Zn8CdSe9 (Cm), middle pair by HSE06 -> theoretical widest gap near the Fermi level 2.196 eV, theoretical gap between filled and empty levels 2.196 eV, interaction energy of the pair (negative for attraction) -0.049 eV
KLiS (P4/nmm), (100) surface, 17.1 Å film by HISS -> theoretical band gap 3.8 eV
Bi2 O10 Se3 (No. 15), Si_Se center (3-fold site), 1 in 6 by SCAN+rVV10 (remark: doubtful: it includes the strain energy of another functional's geometry) -> substitution energy -4.9 eV
C16 Ca5 Mg3 (No. 69) by vdW-DF (remark: doubtful: it includes the strain energy of another functional's geometry) -> energy of formation -0.1 eV per atom
Hf1 Ni1 Rh1 Zn1 (No. 119), Mo_Hf center, 1 in 8 by PBEsol -> substitution energy 1.9 eV
Ga1 Ni4 Zr1 (No. 216), Zr_Ni⁰ center, 24-atom cell, from the pure elements by AM05 (remark: doubtful: it includes the strain energy of another functional's geometry) -> defect formation energy 1.1 eV
As1 P2 Y4 (No. 11) by TASK -> density of states within about 0.4 eV of the Fermi level 0.448 states/eV per atom
Ba1 Cu1 Zn2 (No. 166), C_i⁰ center, 32-atom cell by BEEF-vdW -> density of states within about 0.4 eV of the Fermi level 0.583 states/eV per atom
Co4 Ni3(100) surface (No. 71), 3.6 Å film by r2SCAN+rVV10 -> net moment 1.5 μB per atom
Al4 As1 P1 Sb2(11-20) surface (No. 156), 10.3 Å film by LDA -> theoretical smallest direct gap 1.155 eV
1T-HfSe2 (P-3m1), Te substituting for Hf, 11.1% Te by CAM-B3LYP -> theoretical widest gap near the Fermi level 4.010 eV, theoretical gap between filled and empty levels 4.010 eV [measured: undoped HfSe2 (P-3m1): band gap = 1.1 eV]
Ti5Co6Ni (C2/m) by GAM -> density of states within about 0.4 eV of the Fermi level 0.838 states/eV per atom
CaYSe2F (P4/nmm), neutral Se vacancy (next to 1 Y), 30-atom cell, from the pure elements by HSE06 (remark: doubtful: it includes the strain energy of another functional's geometry) -> defect formation energy 2.7 eV
Se1 Te1 Zn2(010) surface (No. 8), 6.2 Å film by r2SCAN+D4 -> theoretical smallest direct gap 2.299 eV [measured: bulk ZnSe0.5Te0.5 (alloy, F-43m): band gap = 2.12 eV]
Ba1 Fe1 O6 Os1 (No. 149), Os_i⁰ center, 27-atom cell by PBEsol (remark: doubtful) -> density of states within about 0.4 eV of the Fermi level 0.413 states/eV per atom, spin polarisation near the Fermi level -4.57 %, net spin moment of the cell 7.575 μB, largest spin moment on one atom 2.986 μB
Ge3 Ni2 Sc1 (No. 69), Pt_Ni center (5-fold site), 1 in 8 by PBEsol (remark: doubtful: it relaxed to a cell whose proportions differ from the given one's by over 8%) -> substitution energy 0.0 eV
LaNbO4 (lanthanum orthoniobate) (No. 88), (101) facet, 14.6 Å film by HSE06 -> ionization potential 6.3 eV
LaBi2Sc3O9 (Cm) by r2SCAN -> energy of formation -2.9 eV per atom
Ba1 Mg1 O7 Si2 Sr1 (No. 4) by r2SCAN -> volume 15 Å³ per atom
Mg3Hg2Se5 (I-4m2), (100) surface, 6.4 Å film by PET-OMAD-S (machine-learned potential) -> surface energy 0.4 J/m²
C3 Nb2 V2 (No. 12) by HSE06 -> density of states within about 0.2 eV of the Fermi level 0.385 states/eV per atom
As1 Mn1 Pd5 (No. 123), V_Pd⁰ center (11-fold site), 28-atom cell by PBEsol+DMFT -> largest lasting moment of a d shell in the paramagnet 4.257 μB, largest instantaneous moment of a d shell 4.319 μB
Mg5Pd2Cu (Pbam) by HSE06 -> density of states within about 0.4 eV of the Fermi level 0.283 states/eV per atom
Cl1 K1 O2 (No. 63), Se_Cl center, 1 in 8 by PBEsol -> substitution energy -1.5 eV
Fe3Co6Ni4Pd2 (Cm) by MACE-MPA-0 (machine-learned potential) -> shear modulus (Hill average) 79.57 GPa, Young's modulus (Hill average) 207.6 GPa, highest zone-centre vibration of the computed cell 238.3 cm⁻¹, Poisson's ratio (Hill average) 0.304, longitudinal speed of sound in a polycrystal 5.599 km/s, transverse speed of sound in a polycrystal 2.970 km/s
Cd3 Hg1 S4 Se2 Zn2 (No. 1) by HSE06 -> energy of mixing from Cd3Hg3S4Se2 and Zn3Cd3S4Se2 in the P1 structure -3.309 meV/atom
C4 Mo1 Nb6 Ta1 (No. 156) by PBEsol -> density of states within about 0.4 eV of the Fermi level 0.463 states/eV per atom
Ge5 Sn1 (No. 164), V_Sn⁰ center, 36-atom cell, Ge-rich by WC (remark: doubtful: it includes the strain energy of another functional's geometry) -> defect formation energy 0.2 eV
Hf1 Nb11 (No. 12), V_Nb⁰ center (site 3 of 5), 36-atom cell by HSE06 -> density of states within about 0.4 eV of the Fermi level 1.095 states/eV per atom
Cr2 N2 Ti1 W1(110) surface (No. 99), 6.2 Å film by PBEsol+DMFT -> largest lasting moment of a d shell in the paramagnet 0.653 μB, largest instantaneous moment of a d shell 2.229 μB, mass enhancement of the quasiparticles 1.318
Ca1 Cl6 Ge1 Na2 (No. 146) by MS-PBEl -> theoretical widest gap near the Fermi level 4.373 eV, theoretical gap between filled and empty levels 4.373 eV
Li1 O2 Rb1 Zn1(100) surface (No. 12), 14.3 Å film by HISS -> electron affinity 0.8 eV